Task: estimate the RPBE result for a single Ag adatom on Ni(111).
Answer: adatom–Ni bond length (shortest) at the most stable site 2.63 Å, z$_{ad}$ − z$_{top}$(clean) at the lowest-energy site 2.17 Å, Bader charge at the most stable site 0.05 e, absolute Hirshfeld spin moment of the adatom at its most stable site 0.00 μ_B and ΔE$_{hcp}$-fcc 0.011 eV

Task: estimate the RPBE result for one Ru atom adsorbed on two Ni monolayers grown pseudomorphically on Co(0001) (remark: the added element's arrangement is assumed).
Answer: adatom–Ni bond length (shortest) at the most stable site 2.34 Å, z$_{ad}$ − z$_{top}$(clean) at the lowest-energy site 1.80 Å, Bader charge at the most stable site 0.06 e, absolute Hirshfeld spin moment of the adatom at its most stable site 2.45 μ_B and ΔE$_{hcp}$-fcc -0.047 eV